Computed values

Calculations on Co2Ni3PdRu2 in Pmm2 (on the lattice of Fe2Co2PdNi3) with WC yield an average DOS within approximately ±0.2 eV of the Fermi level of 1.541 states/eV per atom, a spin polarisation of the electronic states near the Fermi level of -10.48 % and a maximum local spin moment of 1.272 Bohr magnetons. With AM05, we obtain for Br3Li2 in R-3c (on the lattice of Li2I3) an average DOS within approximately ±0.2 eV of the Fermi level of 1.398 states/eV per atom. Calculations on TaW4 in C2/m with DFT-PBEsol yield an average DOS within approximately ±0.2 eV of the Fermi level of 0.376 states/eV per atom. With WC, we obtain for ordered PbSn0.75Ge0.25 in P-43m an average DOS within approximately ±0.2 eV of the Fermi level of 0.197 states/eV per atom. With DFT (LDA), we obtain for Cr2ZrCN2 in I4mm an average DOS within approximately ±0.2 eV of the Fermi level of 0.658 states/eV per atom, a spin polarisation of the electronic states near the Fermi level of 37.63 % and a maximum local spin moment of 1.923 Bohr magnetons. Calculations on LaPt3Zn2 in Cmmm (+1.6% uniaxial strain along [010], other dimensions held) with DFT-PBEsol (remark: doubtful: the k-mesh, or the interpolation on it, may be too coarse) yield an average DOS within approximately ±0.2 eV of the Fermi level of 0.524 states/eV per atom. With DFT-PBE, we obtain for MoO5V in I4mm an average DOS within approximately ±0.2 eV of the Fermi level of 0.300 states/eV per atom. Calculations on Cu4MgO5 in I-4m2 with DFT-PBEsol yield an average DOS within approximately ±0.2 eV of the Fermi level of 0.961 states/eV per atom. With LDA+SOC, we obtain for PtSe4Sn in P-3m1 an average DOS within approximately ±0.2 eV of the Fermi level of 0.220 states/eV per atom. With RPBE, we obtain for Al2O6SiSn in P-6m2 (at 3 GPa) an average DOS within approximately ±0.2 eV of the Fermi level of 0.224 states/eV per atom. With DFT (LDA), we obtain for LiRh in P-6m2 (-3% biaxial strain in the (0001) plane, other dimensions held) an average DOS within approximately ±0.2 eV of the Fermi level of 0.626 states/eV per atom, a mean magnitude of the group velocity on the Fermi surface of 5.100 10⁵ m/s, an E(ε) − E(0) of 37.50 meV/atom and an avg. in-plane stress (+ = tension) of -17.48 GPa. Calculations on MoNbS2Se2 in P3m1 (-3.6% biaxial strain in the (0001) plane, other dimensions held) with PBE+D3(BJ) yield an average DOS within approximately ±0.2 eV of the Fermi level of 0.479 states/eV per atom, an E(ε) − E(0) of 39.40 meV/atom and an avg. in-plane stress (+ = tension) of -9.566 GPa. Calculations on TaVSi2 in R-3m with DFT-PBE yield an average DOS within approximately ±0.2 eV of the Fermi level of 0.791 states/eV per atom and a mean magnitude of the group velocity on the Fermi surface of 3.509 10⁵ m/s. With DFT-PBE, we obtain for Al2Li3 in R-3m (+1.2% biaxial strain in the (11-20) plane) an average DOS within approximately ±0.2 eV of the Fermi level of 0.198 states/eV per atom, an E(ε) − E(0) of 1.255 meV/atom and an avg. in-plane stress (+ = tension) of 1.172 GPa. Calculations on Ga2Pt2SrZr in Imm2 (at 0.5 GPa) with DFT-PBE yield an average DOS within approximately ±0.2 eV of the Fermi level of 0.598 states/eV per atom. Calculations on PtSn4 in Ccce (+2% biaxial strain in the (001) plane, other dimensions held) with revPBE yield an average DOS within approximately ±0.2 eV of the Fermi level of 0.398 states/eV per atom, an E(ε) − E(0) of 8.457 meV/atom and an avg. in-plane stress (+ = tension) of 2.228 GPa.